Task: estimate the HISS + transition-state theory with a kT/h prefactor result for a Si dangling bond (backed by three Si, a model of the Pb1 centre) near the interface of Si(001)/SiO2 interface, model 2 (1.1 Å into the Si from interface 2, total charge 0, reaction: Si• + HF → Si-F + H) (remark: one path at one site in one model; the released atom ends up bonded, not free; an end point may not be fully relaxed; the products have a lower arrangement; not checked against measurements).
Answer: log10 of the zero-point-corrected reverse rate per second (at 125 °C) -6.2 and log10 of the zero-point-corrected reverse rate per second (at 400 °C) 1.8

Task: estimate the r2SCAN+rVV10 + transition-state theory with a kT/h prefactor result for a Ge dangling bond (backed by three Ge) near the interface of GeO2 on Ge(001) (1.5 Å into the Ge from interface 2, total charge 0, reaction: Ge-H + HF → Ge-F + H2) (remark: one path at one site in one model; not checked against measurements).
Answer: log10 of the zero-point-corrected reverse rate per second (at 125 °C) -7.4 and log10 of the zero-point-corrected reverse rate per second (at 400 °C) 1.1

Q: What does r2SCAN + transition-state theory with a kT/h prefactor give for a regular O atom near the interface of SiO2 on Si0.75Ge0.25(001) strained to Si (0.5 Å into the amorphous SiO2 from interface 1, total charge +1, reaction: H in a bond of the channel → H on the interface's O) (remark: one path at one site in one model; not checked against measurements)?
A: The log10 of the zero-point-corrected reverse rate per second (at 125 °C) is -0.6 and the log10 of the zero-point-corrected reverse rate per second (at 400 °C) is 5.1.

Task: estimate the HISS + transition-state theory with a kT/h prefactor result for trivalent Si center back-bonded to two Si atoms and one O atom near the Si(001)/HfSiO4 interface (0.7 Å into the Si from interface 1, the upper (001) face of Si against HfSiO4, total charge -1, reaction: Si-H + H in a bond of the channel → bare Si + H2) (remark: one path at one site in one model; the bonds that change differ from those named; the same calculation in HSE06 missed its lab check).
Answer: log10 of the zero-point-corrected reverse rate per second (at 125 °C) 9.5 and log10 of the zero-point-corrected reverse rate per second (at 400 °C) 11.1

Task: estimate the LC-ωPBE + transition-state theory with a kT/h prefactor result for Ge_2Si≡Ge• near SiO2 on relaxed Si0.25Ge0.75(001) (0.5 Å into the Si0.25Ge0.75 from interface 2, total charge 0, reaction: Ge• + HCl → Ge-Cl + H) (remark: one path at one site in one model; the released atom ends up bonded, not free; an end point may not be fully relaxed; more than one step, with one saddle converged; not checked against measurements).
Answer: log10 of the zero-point-corrected reverse rate per second (at 125 °C) -6.3 and log10 of the zero-point-corrected reverse rate per second (at 400 °C) 1.8

Task: estimate the r2SCAN+rVV10 + transition-state theory with a kT/h prefactor result for a Si dangling bond back-bonded to three Si atoms near the HfO2/Si(001) interface (0.7 Å into the Si from interface 2, the lower (001) face of Si against HfO2, total charge 0, reaction: Si• + H2O → Si-OH + H) (remark: one path at one site in one model; the bonds that change differ from those named; the released atom ends up bonded, not free; only one step of a longer route, starting from an intermediate; not checked against measurements).
Answer: log10 of the zero-point-corrected reverse rate per second (at 125 °C) -6.4 and log10 of the zero-point-corrected reverse rate per second (at 400 °C) 1.7